DFT results

Calculations on antisite Ga on the P sublattice in GaP (charge +1, spin 3/2, about Td symmetry, nucleus: Ga with 4 Ga at 2.54 to 2.56 Å, part of the defect and with the most spin) with r2SCAN on HSE06 geometries (remark: the ground state is unsure) yield a net unpaired spin inside the atomic Voronoi polyhedron of 0.830 electrons.
With HSE, we obtain for B on O's site in cubic La2O3 (Ia-3) (remark: r2SCAN misplaces the host's 4f levels; an unsure finite-size correction; the host's gap may be too narrow) a (4+/5+) level relative to the valence band maximum of 2.54 eV and a (4+/5+) level's depth below the conduction band minimum of 2.40 eV.